We ran HSE on monoclinic Al2GaSb3 (No. 9) and found that its calculated smallest valence-to-conduction band separation at the same k-point is 1.58 eV and its calculated SOC-corrected band gap is 1.36 eV.
We ran HSE on monoclinic ZrBa4As4 (No. 14) and found that its calculated smallest valence-to-conduction band separation at the same k-point is 1.54 eV.
We ran HSE on monoclinic InSrBaSbO6 (No. 4) and found that its calculated smallest valence-to-conduction band separation at the same k-point is 3.22 eV, its mass density is 6.72 g/cm3 and its ΔE vs. competing phases is 12 meV/atom.
When AlSi4C4N (R3m) is calculated with HSE, the calculated smallest valence-to-conduction band separation at the same k-point is 4.64 eV.